Simulation summary

## TiMoW2Ge8 in Pm
PET-MAD-S 1.6 (machine-learned potential) results
S-wave velocity of the polycrystalline material: 3.248 km/s
elastic-constant Debye temperature T_D: 426.3 K

## In2PAs, (11-20) film, about 10 Å thick ({110} on the underlying cubic axes), with Sb for the outermost In
PBEsol results
mean NN distance: 2.669 Å
distance between the outermost atomic planes: 7.893 Å
distance from a substituent to the closest unsubstituted atom of the slab: 2.597 Å

## Ba2AgSb in Fm-3m
LDA results
remark: doubtful: the gap is so narrow that the bands may be crossed or inverted
computed min. direct gap: 0.456 eV

## SnMoSe4 in P2_1/m
r2SCAN+rVV10 results
remark: doubtful: it includes the strain energy of another functional's geometry
formation enthalpy: -0.42 eV atom⁻¹